Relaxed structures from a DFT study of Co at the Σ9 (114)[1-10] symmetric tilt grain boundary in fcc Ir

They can include metastable forms and reference structures, such as a clean host or a free molecule. Learned potentials proposed many of the starting structures, and made any amorphous part.

A bicrystal and its third vector (CoIr199, net moment 1.9 μB), relaxed in r2SCAN:
200
Lattice="10.8752 0 0 5.4376 11.5349 0.0086 0 0.0174 23.2626" pbc="T T T"
Ir 4.758 9.438 0.512
Ir 7.477 9.44 0.512
Ir 10.196 9.438 0.512
Ir 12.915 9.438 0.512
Ir 3.399 4.565 0.559
Ir 6.118 4.567 0.561
Ir 8.837 4.567 0.561
Ir 11.555 4.565 0.559
Ir 0.68 0.215 0.774
Ir 3.399 0.215 0.774
Ir 6.118 0.216 0.773
Ir 8.837 0.216 0.773
Ir 6.118 7.225 1.706
Ir 8.836 7.225 1.706
Ir 11.556 7.225 1.706
Ir 14.274 7.225 1.706
Ir 2.04 2.495 1.789
Ir 4.759 2.495 1.793
Ir 7.477 2.494 1.789
Ir 10.196 2.495 1.793
Ir 6.118 9.692 2.721
Ir 8.836 9.692 2.721
Ir 11.556 9.692 2.721
Ir 14.274 9.692 2.721
Ir 4.758 5.179 2.879
Ir 7.477 5.178 2.879
Ir 10.196 5.179 2.879
Ir 12.915 5.179 2.878
Ir 0.68 0.714 3.385
Ir 3.399 0.714 3.385
Ir 6.118 0.714 3.386
Ir 8.836 0.714 3.386
Ir 4.758 7.766 3.96
Ir 7.477 7.767 3.961
Ir 10.196 7.766 3.96
Ir 12.915 7.766 3.96
Ir 3.399 3.265 4.183
Ir 6.118 3.265 4.184
Ir 8.836 3.265 4.184
Ir 11.556 3.265 4.183
Ir 7.477 10.377 4.89
Ir 10.196 10.377 4.89
Ir 12.915 10.376 4.89
Ir 15.634 10.377 4.89
Ir 3.399 5.838 5.198
Ir 6.118 5.838 5.199
Ir 8.836 5.838 5.199
Ir 11.556 5.838 5.198
Ir 2.04 1.367 5.623
Ir 4.759 1.367 5.623
Ir 7.477 1.366 5.624
Ir 10.196 1.367 5.623
Ir 6.118 8.439 6.208
Ir 8.837 8.439 6.208
Ir 11.555 8.441 6.209
Ir 14.274 8.441 6.209
Ir 2.04 3.894 6.461
Ir 4.758 3.893 6.461
Ir 7.477 3.894 6.462
Ir 10.196 3.893 6.461
Ir 6.118 10.971 7.137
Ir 8.837 10.971 7.137
Ir 11.555 10.973 7.138
Ir 14.274 10.973 7.138
Ir 4.757 6.515 7.485
Ir 7.477 6.513 7.486
Ir 10.197 6.515 7.485
Ir 12.915 6.517 7.484
Ir 3.398 1.953 7.91
Ir 6.115 1.953 7.912
Ir 8.839 1.953 7.912
Ir 11.556 1.953 7.91
Ir 4.759 9.045 8.515
Ir 7.477 9.043 8.514
Ir 10.196 9.045 8.515
Ir 12.915 9.045 8.515
Ir 3.398 4.577 8.637
Ir 6.113 4.574 8.638
Ir 8.841 4.574 8.638
Ir 11.557 4.577 8.637
Ir 2.04 0.095 9.442
Ir 4.757 0.094 9.447
Ir 7.477 0.097 9.447
Ir 10.197 0.094 9.447
Ir 3.399 7.126 9.82
Ir 6.117 7.127 9.821
Ir 8.837 7.127 9.821
Ir 11.555 7.126 9.82
Ir 2.04 2.732 10.034
Ir 4.747 2.732 10.035
Ir 7.477 2.739 10.022
Ir 10.207 2.732 10.035
Ir 6.119 9.701 10.761
Ir 8.836 9.701 10.761
Ir 11.556 9.702 10.768
Ir 14.274 9.702 10.768
Ir 3.397 4.856 11.183
Ir 6.117 4.855 11.183
Ir 8.837 4.855 11.183
Ir 11.558 4.856 11.183
Ir 3.379 2.108 12.203
Ir 6.113 2.097 12.153
Ir 8.841 2.097 12.153
Ir 11.576 2.108 12.203
Ir 4.756 6.995 12.189
Ir 7.477 6.996 12.188
Ir 10.199 6.995 12.189
Ir 12.915 7.002 12.184
Ir 7.477 11.344 12.393
Ir 10.188 11.339 12.397
Ir 12.915 11.337 12.394
Ir 15.641 11.339 12.397
Ir 2.04 4.299 13.346
Ir 4.751 4.331 13.343
Ir 7.477 4.338 13.34
Ir 10.203 4.331 13.343
Ir 6.118 9.07 13.416
Ir 8.836 9.07 13.416
Ir 11.556 9.064 13.432
Ir 14.273 9.064 13.432
Co 2.04 1.873 14.366
Ir 4.767 1.888 14.366
Ir 7.477 1.88 14.36
Ir 10.187 1.888 14.366
Ir 3.396 6.377 14.503
Ir 6.117 6.384 14.508
Ir 8.838 6.384 14.508
Ir 11.559 6.377 14.503
Ir 7.477 10.876 14.993
Ir 10.19 10.862 15.004
Ir 12.915 10.853 15.007
Ir 15.639 10.862 15.004
Ir 3.392 3.793 15.585
Ir 6.114 3.806 15.595
Ir 8.841 3.806 15.595
Ir 11.563 3.793 15.585
Ir 4.758 8.305 15.806
Ir 7.477 8.313 15.798
Ir 10.197 8.305 15.806
Ir 12.915 8.297 15.804
Ir 0.692 1.201 16.488
Ir 3.387 1.201 16.488
Ir 6.113 1.192 16.52
Ir 8.841 1.192 16.52
Ir 4.759 5.733 16.828
Ir 7.477 5.741 16.822
Ir 10.195 5.733 16.828
Ir 12.915 5.727 16.821
Ir 6.123 10.207 17.234
Ir 8.832 10.207 17.234
Ir 11.554 10.204 17.24
Ir 14.276 10.204 17.24
Ir 2.04 3.124 17.826
Ir 4.756 3.127 17.834
Ir 7.477 3.127 17.836
Ir 10.198 3.127 17.834
Ir 6.112 7.672 18.081
Ir 8.842 7.672 18.081
Ir 11.557 7.679 18.085
Ir 14.272 7.679 18.085
Ir 2.04 0.596 18.756
Ir 4.754 0.6 18.755
Ir 7.477 0.6 18.765
Ir 10.2 0.6 18.755
Ir 3.397 5.05 19.109
Ir 6.118 5.052 19.111
Ir 8.836 5.052 19.111
Ir 11.557 5.05 19.109
Ir 4.76 9.617 19.522
Ir 7.477 9.616 19.522
Ir 10.195 9.617 19.522
Ir 12.915 9.62 19.523
Ir 3.398 2.525 20.137
Ir 6.117 2.528 20.141
Ir 8.837 2.528 20.141
Ir 11.556 2.525 20.137
Ir 4.757 6.989 20.259
Ir 7.477 6.992 20.256
Ir 10.197 6.989 20.259
Ir 12.915 6.989 20.259
Ir 6.118 11.476 21.069
Ir 8.836 11.476 21.069
Ir 11.551 11.478 21.057
Ir 14.279 11.478 21.057
Ir 4.758 4.442 21.454
Ir 7.477 4.44 21.454
Ir 10.197 4.442 21.454
Ir 12.915 4.441 21.454
Ir 6.119 8.836 21.639
Ir 8.835 8.836 21.639
Ir 11.555 8.84 21.638
Ir 14.274 8.84 21.638
Ir 2.04 1.865 22.391
Ir 4.757 1.865 22.392
Ir 7.477 1.865 22.389
Ir 10.197 1.865 22.392
Ir 4.758 6.728 22.807
Ir 7.477 6.727 22.805
Ir 10.196 6.728 22.807
Ir 12.915 6.729 22.806
